First-principles data

Crystal; System; Functional; Remark; EB(Hf 4f7/2) (adsorbate-free surface E_vac = 0, calibrated to one experimental line) [eV]
aminated monoclinic HfO2(001) slab with 3.8 NH2 and 3.8 OH per nm², both in bridge sites; "surface Hf atom (bonded to 6 O, and to F of the adsorbate; 1.6 Å below the adsorbate-free surface's top heavy atom) beside reacted F2 (split into F (on N) and F (on Hf)), areal coverage of 0.95 per square nanometer"; HSE06 ΔSCF on r2SCAN+rVV10 geometries; "its lab check passed, but had no case like this; the surface is metastable, as it has a lower form; its calibration, in a metal, may not carry over; other products may be lower; less sure for a transition metal in a compound"; 21.00